At the PBEsol level, the band of the Si-O stretch of OH bonded to Hf and Si (one mode per cell) at the reacting site after the step O-HfCl3* + H2O2 → O-HfCl2(OOH)* + HCl (earlier: HfCl4 binds at O-H and loses Cl as HCl) on alpha-cristobalite SiO₂ (101) surface carrying 4.9 × 10¹⁴ single silanols/cm² (slab model with a cell area of 1.6 nm²) (remark: not checked against measurements; the product may have lower forms; less sure, as it couples to atoms that were held; rough, from few k-points) shows an in-plane IR intensity per cell (x + y) of 390 km/mol.
According to PBEsol, the band of the bend of SiH bonded to three Si (the higher in wavenumber of 2 such; 2 modes per cell) at the reacting site after the step Ge2H6(g) → GeH3* + GeH3* (at two bonded surface atoms (bare Ge and bare Ge)) on H-terminated Si(110) (apart from the reaction site) (slab model with a cell area of 1.3 nm²) (remark: not checked against measurements; the product may have lower forms; rough, from few k-points) has an in-plane IR intensity per cell (x + y) of 570 km/mol.
At the PBEsol level, the band of the bend of CH bonded to two C and Ru (mixed with the C-C stretch of CH bonded to two C and Ru; the 3rd highest in wavenumber of 4 such; 3 modes per cell) at the reacting site after the step N-H* + Ru(EtCp)(dmpd) → N-Ru(EtCp)* + Hdmpd (dmpd = 2,4-dimethylpentadienyl) on NH₂/NH-terminated β-Si₃N₄(0001) (6.0 NH₂ nm⁻², 6.0 NH nm⁻²) (slab model with a cell area of 1.5 nm²) (remark: not checked against measurements; the product may have lower forms) shows an out-of-plane IR intensity per cell of 31 km/mol.
At the r²SCAN+rVV10 level, the band of the bend of OH bonded to Ga and In (the higher in wavenumber of 2 such; one mode per cell) at the reacting site after the step O-MoO2Cl* + H2O → O-MoO2(OH)* + HCl (earlier: MoO2Cl2 binds at O-H and loses Cl as HCl) on OH-terminated amorphous InGaZnO₄ (6.9 OH nm⁻²) (slab model with a cell area of 1.2 nm²) (remark: not checked against measurements; one small patch, and a learned potential made the glass; the product may have lower forms) shows an out-of-plane IR intensity per cell of 1.2 km/mol.